Computed values

HSE predicts that Al1 Ga1 O2 (space group R3̄m, no. 166) (-1.2% uniaxial deformation along [11̄00]) (remark: without LO-TO splitting) has a highest-frequency Γ mode without LO–TO splitting of 735 cm⁻¹.
r²SCAN predicts that Al3 Ca1 Fe2 (space group P4/mmm, no. 123) has a net spin moment of 0.8 μB per atom.